Computed values

[r²SCAN] GaTi4C2As [P-6m2, #187]: bulk elastic modulus = 159 GPa
[r²SCAN] Ga9Ir2La [P6/mmm, #191]: bulk elastic modulus = 98 GPa
[r²SCAN] ScAgBaF6 [P-31c, #163]: bulk elastic modulus = 50 GPa
[r²SCAN] Mg17YBa [R3m, #160]: bulk elastic modulus = 37 GPa
[r²SCAN] In8AuAg3 [Pm-3m, #221]: bulk elastic modulus = 57 GPa
[r²SCAN] Co4La3Si4 [I-43m, #217]: bulk elastic modulus = 104 GPa
[r²SCAN] Sr2YPd4Sn3 [P-4m2]: bulk elastic modulus = 77 GPa
[r²SCAN] HgNa [Cmcm, #63]: bulk elastic modulus = 21 GPa
[r²SCAN] ZnRh3Hf4 [I4/mmm, #139]: bulk elastic modulus = 149 GPa
[r2SCAN+U] PtMn2BiO8 [Cmmm, #65]: bulk elastic modulus = 206 GPa
[r²SCAN] Co7Ti5 [P-3m1, #164]: bulk elastic modulus = 163 GPa
[r²SCAN] Sn3InMg2 [P4/mmm, #123]: bulk elastic modulus = 46 GPa
[r²SCAN] Ca4Li2Si4O13 [P-1, #2]: bulk elastic modulus = 86 GPa
[r²SCAN] Ti2HfC [Cmmm, #65]: bulk elastic modulus = 140 GPa
[r²SCAN] Mo4Nb3Ti [Pmmm, #47]: bulk elastic modulus = 212 GPa
[r²SCAN] Nb3Mo2Ir [Cmmm]: bulk elastic modulus = 241 GPa
[r2SCAN+rVV10] ordered LaSe0.25S0.75 [Cmmm, #65]: bulk elastic modulus = 84 GPa
[r2SCAN+rVV10] Sr5GeSb2 [Pnma, #62]: bulk elastic modulus = 30 GPa
[r²SCAN] PdNi4Sc [F-43m, #216]: bulk elastic modulus = 179 GPa
[r2SCAN+rVV10] ordered Sr0.5Ca2.5Sb2 [C2/m, #12]: bulk elastic modulus = 31 GPa
[r²SCAN] W5Ge3 [I4/mcm, #140]: bulk elastic modulus = 256 GPa
[r²SCAN] Sn7Cu2Sr6 [C2/m, #12]: bulk elastic modulus = 42 GPa
[r²SCAN] Ga5IrCo4 [P4/mmm, #123]: bulk elastic modulus = 197 GPa
[r²SCAN] Ga8Ag3Ho3 [Immm, #71]: bulk elastic modulus = 91 GPa